NbVC (space group P3m1), neutral Bᵢ center, 27-atom cell / r2SCAN / maximum host-atom displacement Δr_max 0.114 Å
MgZnInAl₃O₈ (space group Cm) / PBE / calculated E_gap 2.6 eV
CoTi (space group Pm-3m), (110) surface plane, 12.5 Å film / PBEsol (remark: doubtful) / surface formation energy 2.0 J m⁻²
InAlP₂ (space group Cm), (010) surface plane, 8.0 Å film / PBEsol / mean NN distance 2.387 Å / film thickness (nucleus to nucleus) 6.713 Å / shortest interatomic contact 2.315 Å
VAlSb (space group P3₁12) / PET-OMat-S (machine-learned potential) / formation energy from the elements -0.1 eV per atom
NbWMo2S8 (space group Pm), sheet, 1 layer / RPBE / workfunction 5.8 eV
Au (space group Fm-3m), (111) surface, 7.1 Å film / PBE / density of electronic states g(E) within roughly 0.2 eV on either side of the Fermi level 0.315 states/eV per atom
β-Ge₃N₄ (space group P6₃/m), neutral V(N) center (site 1 of 2), 42-atom cell, Ge-rich / r2SCAN (remark: doubtful: it includes the strain energy of another functional's geometry) / E_form 2.9 eV
Ba3SrTaNbO9 (space group P3m1) / PBE / mean atomic volume 16 Å³/atom
Hf₂N₂O (space group C2/m), neutral V(Hf) center (next to 4 N and 3 O), 30-atom cell / HSE06@PBE / calculated energy separation between the highest filled and lowest empty states 1.406 eV / M_tot per cell 2 μB / largest atomic spin magnetic moment 0.254 μB
orthorhombic TiNiSi (space group Pnma), (100) surface plane, 6.2 Å film / PBE / mean NN distance 2.358 Å / film thickness (nucleus to nucleus) 5.762 Å / shortest interatomic contact 2.233 Å
TaNbC (space group C2/m), F(C) center, under +1.5% of biaxial strain in the (11-20) plane, 1 in 8 / PET-MAD-S 1.6 (machine-learned potential) / substitution energy E_sub 0.3 eV
C (space group R-3m), atomically thin sheet, 4 layers / r²SCAN+rVV10 / energy of cleavage 0.4 J m⁻²
Cu, Au(Cu) center, 1 in 27 / PET-OMat-S (machine-learned potential) / substitution energy E_sub 0.0 eV
Ti₂InN₃ (space group P-3m1), (10-10) surface plane, 8.0 Å film / PBE (remark: doubtful: it includes the strain energy of another functional's geometry) / surface formation energy 1.2 J m⁻²
GaN, (110) slab, about 8 Å thick, with B for the outermost Ga / WC / conduction band minimum below the vacuum level 4.7 eV
SiSn (space group R-3m), Al(Sn) center, 25% Al / PBEsol / unit-cell parameter a 4.039 Å / cell length c 21.43 Å / average distance from the dopant site to its 4 nearest neighbors 2.595 Å / change in average atomic volume -5.455 %
orthorhombic IrSi, (100) surface plane, 5.6 Å film / PBE / surface formation energy 2.5 J m⁻²
Zr4AgCu (space group C2/m), (100) surface, 17.1 Å film / LDA / density of electronic states g(E) within roughly 0.2 eV on either side of the Fermi level 1.067 states/eV per atom
ZrNiSi₂ (space group Pmn2₁), (100) surface plane, 3.9 Å film / PBEsol (remark: doubtful: it includes the strain energy of another functional's geometry) / surface formation energy 1.7 J m⁻²
1T-NiTe2 (space group P-3m1), (10-10) surface, 16.6 Å film / PBEsol / density of electronic states g(E) within roughly 0.2 eV on either side of the Fermi level 0.541 states/eV per atom
Li₂TaNbO₆ (space group R-3) / PBEsol / CBM effective mass 0.60 m_0
zinc-blende CdO, (110) surface plane, 7.3 Å film / r²SCAN+D4 (remark: doubtful: it includes the strain energy of another functional's geometry) / surface formation energy 1.0 J m⁻² [observed: CdO (Fm-3m): mean surface energy 0.5 J/m² (rough surface enthalpy from heat of dissolution of powder, heat of solution calorimetry)]
FeI₂ (space group P-3m1) / r2SCAN (remark: not the ground state) / magnetic moment per atom 1.3 Bohr magnetons per atom
rhombohedral GeTe, (11-20) surface plane, 8.3 Å film / SCAN / VBM depth below vacuum 4.7 eV
MoSi₃C₄ (space group P3m1) / r2SCAN (remark: doubtful: the average over energy may be far from the value at the Fermi level itself, and can even change the other way) / density of electronic states g(E) within roughly 0.4 eV on either side of the Fermi level 0.280 states/eV per atom
RbNaH₂O₂ (space group Pm), N(O) center (6-fold site), 1 in 12 / PBEsol / unit-cell parameter a 4.221 Å / unit-cell edge length b 4.042 Å / cell length c 5.867 Å / average distance from the dopant atom to the nearest neighboring atom 1.048 Å / change in average atomic volume 0.264 %
Fe₄AsP (space group P4mm), Zn(As) center, 25% Zn / PBE (remark: not the ground state) / unit-cell parameter a 3.481 Å / cell length c 5.935 Å / average distance from the dopant site to its 9 nearest neighbors 2.484 Å / change in average atomic volume -1.805 %
In₃AlO₆ (space group R3), neutral V(O) center (site 1 of 2), 40-atom cell / LDA / calculated width of the largest electronic gap close to EF 1.312 eV / calculated energy separation between the highest filled and lowest empty states 1.312 eV
InAlPAs (space group Cc), (010) surface plane, 4.1 Å film / PBEsol / surface formation energy 0.6 J m⁻²
CeNi₂B₂C (space group I4/mmm), (100) surface plane, 5.4 Å film / rev-vdW-DF2 (remark: doubtful: it includes the strain energy of another functional's geometry) / surface formation energy 2.3 J m⁻²
Ge₅C (space group I-4m2), In(C) center, 1 in 5 / r2SCAN / unit-cell parameter a 3.837 Å / cell length c 16.15 Å / average distance from the dopant site to its 4 nearest neighbors 2.661 Å / change in average atomic volume 4.955 %